Task: estimate the B3PW91 result for Ca2Sn2Se3S (I4/mmm).
Answer: ΔH_mix relative to CaSnS2 (P4/mmm) and CaSnSe2 (P4/mmm) 3.893 meV/atom